Simulation summary

According to PBEsol, Hg2Ba2AsSbF2 [No. 99] has a V/N of 23.7 Å³/atom.

According to PBEsol, Ga2ZnPd4Sc [No. 123] (P4/mmm atomic arrangement with 100% mixed pairs) has a density of states within about 0.4 eV of the Fermi energy of 0.469 states/eV per atom.

At the r2SCAN level, GaIn5As2Sb4 [No. 6] (uniaxial strain ε = +1% along [010]) shows a longest Sb–neighbour distance in the first coordination sphere of 3.119 Å and a mean transverse normal strain of -0.355 %.

According to PET-OMat-S (machine-learned potential), VTi3O8 [No. 21] (-1.5% (100) biaxial strain) has a V/N of 11.5 Å³/atom.

According to PBEsol, Nb3Si5C8 [No. 156] (uniaxial strain ε = +1.2% along [1-100]) has a V/N of 11.8 Å³/atom.

At the EV93 level, Ga2Co4Fe3 [No. 164] shows a total magnetic moment per atom of 1.45 Bohr magnetons per atom.

According to PBEsol, PtAl2SrO6 [No. 148] (remark: without LO-TO splitting) has a highest-frequency Γ mode without LO–TO splitting of 658 cm⁻¹.

According to mTASK, C2N2Te3 [No. 62] (remark: doubtful) has a reciprocal of the direction-averaged inverse hole effective mass of 0.984 m_0.